Computed values

Fe3Co (P4/nmm); DFT-r2SCAN; nearest neighbours (Co–Co) 2.44 Å; nearest neighbours (Fe–Co) 2.45 Å; nearest neighbours (Fe–Fe) 2.47 Å